Simulation summary

Calculations on the gas-phase dissociative ionization e⁻ + TaCl4(NHtBu) → TaCl4 + NHtBu⁺ (rearranged) + 2 e⁻ with PBE0-D3(BJ)//ωB97X-D3(BJ) (remark: not checked against measurements) yield a 0 K thermochemical limit for the reaction of 8.34 eV.
Calculations on the appearance of F⁺ from gaseous PtOF2 under electron impact (co-products: PtOF + 2 e⁻) with PBE0-D3(BJ)//ωB97X-D3(BJ) (remark: not checked against measurements; a ground state's spin is unsure) yield a 0 K thermochemical limit for the reaction of 20.03 eV.
Calculations on the reaction ZrO(OH)2(g) + e⁻ → ZrO(OH)(g) + OH⁺(g) + 2e⁻ with r2SCAN-D4//ωB97X-D3(BJ) (remark: not checked against measurements) yield a 0 K thermochemical limit for the reaction of 18.08 eV.
Calculations on the CFBr⁻ + CF2 channel of dissociative attachment to C2F3Br in the gas phase (parent molecule: bromotrifluoroethylene) with ωB97M-V//ωB97X-D3(BJ) (remark: not checked against measurements) yield a 0 K thermochemical limit for the reaction of 2.24 eV.
Calculations on the gas-phase dissociative electron attachment e⁻ + Si(tBu)Cl2 → Si(tBu)Cl + Cl⁻ with ωB97M-V//ωB97X-D3(BJ) (remark: not checked against measurements) yield a 0 K thermochemical limit for the reaction of -0.24 eV.
Calculations on the gas-phase dissociative ionization e⁻ + Ba(OH) → Ba⁺ + OH + 2 e⁻ with ωB97M-V//ωB97X-D3(BJ) (remark: not checked against measurements) yield a 0 K thermochemical limit for the reaction of 9.64 eV.
With ωB97M-V//ωB97X-D3(BJ), we obtain for the gas-phase dissociative ionization e⁻ + 4-MeOC6H4NH2 → C7H7O⁺ (SMILES COc1cc[c]cc1) + NH2 + 2 e⁻ (parent molecule: 4-methoxyaniline) (remark: a ground state's spin is unsure) a 0 K thermochemical limit for the reaction of 12.51 eV.
With ωB97M-V//ωB97X-D3(BJ), we obtain for the gas-phase dissociative ionization e⁻ + HfCl(NH2)2 → Hf(NH2)2 + Cl⁺ + 2 e⁻ (remark: not checked against measurements; the spin-orbit correction may lower a closed shell slightly too much) a 0 K thermochemical limit for the reaction of 18.14 eV.
Calculations on the gas-phase dissociative ionization e⁻ + BiPh → Bi⁺ + Ph + 2 e⁻ with CCSD(T)//ωB97X-D3(BJ) (remark: not checked against measurements; an atom's spin-orbit lowering may be too small) yield a 0 K thermochemical limit for the reaction of 9.48 eV.
With r2SCAN-D4//ωB97X-D3(BJ), we obtain for dissociative electron attachment to gas-phase GeF(OH) yielding F⁻ and Ge(OH) (remark: not checked against measurements) a 0 K thermochemical limit for the reaction of 2.37 eV.
With ωB97M-V//ωB97X-D3(BJ), we obtain for the gas-phase ion-pair formation e⁻ + BH2(OMe) → BH(OMe)⁺ + H⁻ + e⁻ (remark: not checked against measurements) a 0 K thermochemical limit for the reaction of 9.93 eV.
Calculations on the gas-phase dissociative electron attachment e⁻ + YH(OMe)2 → YH(OMe) + OCH3⁻ with PBE0-D3(BJ)//ωB97X-D3(BJ) (remark: not checked against measurements) yield a 0 K thermochemical limit for the reaction of 3.32 eV.
Calculations on the gas-phase dissociative ionization e⁻ + TeCl(OEt) → Te(OEt) + Cl⁺ + 2 e⁻ with B2GP-PLYP-D3(BJ)//ωB97X-D3(BJ) (remark: not checked against measurements) yield a 0 K thermochemical limit for the reaction of 15.58 eV.
With CCSD(T)//ωB97X-D3(BJ), we obtain for the ReO2⁻ + NH2 channel of dissociative attachment to ReO2(NH2) in the gas phase (remark: not checked against measurements; some of this molecule's thresholds have a large triples correction) a 0 K thermochemical limit for the reaction of 2.21 eV.
Calculations on the gas-phase dissociative ionization e⁻ + WHCl4 → WCl4 + H⁺ + 2 e⁻ with PBE0-D3(BJ)//ωB97X-D3(BJ) (remark: not checked against measurements) yield a 0 K thermochemical limit for the reaction of 15.47 eV.
Calculations on the gas-phase ion-pair formation e⁻ + SiMe3(OiPr) → SiMe3⁺ + OiPr⁻ + e⁻ with r2SCAN-D4//ωB97X-D3(BJ) (remark: not checked against measurements) yield a 0 K thermochemical limit for the reaction of 9.40 eV.
Calculations on the gas-phase dissociative electron attachment e⁻ + Ru(PhEt)(cod) → Ru(cod)⁻ + PhEt (PhEt: ethylbenzene, cod: 1,5-cyclooctadiene) with ωB97M-V//ωB97X-D3(BJ) (remark: not checked against measurements) yield a 0 K thermochemical limit for the reaction of 2.62 eV.
Calculations on the gas-phase ion-pair formation e⁻ + Si(O)Me2 → Si(O)Me⁻ + CH3⁺ + e⁻ with r2SCAN-D4//ωB97X-D3(BJ) (remark: not checked against measurements) yield a 0 K thermochemical limit for the reaction of 11.81 eV.
With r2SCAN-D4//ωB97X-D3(BJ), we obtain for the process e⁻ + ZnCl(NiPr2) → ZnCl + NiPr2⁻ (dissociative attachment, gas phase) (remark: not checked against measurements) a 0 K thermochemical limit for the reaction of 2.19 eV.
With PBE0-D3(BJ)//ωB97X-D3(BJ), we obtain for the gas-phase dipolar dissociation e⁻ + Mo(C2H4) → C2H4⁺ + Mo⁻ + e⁻ (remark: not checked against measurements) a 0 K thermochemical limit for the reaction of 10.74 eV.
With CCSD(T)//ωB97X-D3(BJ), we obtain for dissociative electron capture by gaseous OCH2CF3 to give CF3CHO⁻ and atomic hydrogen (parent molecule: 2,2,2-trifluoroethoxyl radical) (remark: not checked against measurements) a 0 K thermochemical limit for the reaction of 0.59 eV.
Calculations on the gas-phase dissociative ionization e⁻ + Cu(acac)(NH3) → Cu(NH3) + acac⁺ (rearranged) + 2 e⁻ (acac: acetylacetonato) with ωB97M-V//ωB97X-D3(BJ) (remark: not checked against measurements) yield a 0 K thermochemical limit for the reaction of 12.33 eV.
With r2SCAN-D4//ωB97X-D3(BJ), we obtain for the gas-phase dissociative ionization e⁻ + ZnEt2(PMe3) → ZnEt2 + PMe3⁺ + 2 e⁻ (remark: not checked against measurements) a 0 K thermochemical limit for the reaction of 7.90 eV.
Calculations on the gas-phase dissociative ionization e⁻ + Sn(hmds)2 → Sn(hmds)⁺ + hmds + 2 e⁻ (hmds: bis(trimethylsilyl)amido) with r2SCAN-D4//ωB97X-D3(BJ) (remark: not checked against measurements) yield a 0 K thermochemical limit for the reaction of 8.87 eV.